Computed values

rock-salt SrO in Fm-3m, +2.25% uniaxial strain along [001], other dimensions held / SCAN / energy relative to the unstrained structure: 5.472 meV per atom / applied uniaxial stress (σ > 0 for tension): 3.640 GPa
W3Te4 in P63/m, +3% uniaxial strain along [1-100] / MS2 / D(E) averaged from about 0.4 eV below to about 0.4 eV above E<sub>F</sub>: 0.552 states/eV per atom / energy relative to the unstrained structure: 5.698 meV per atom / applied uniaxial stress (σ > 0 for tension): 2.511 GPa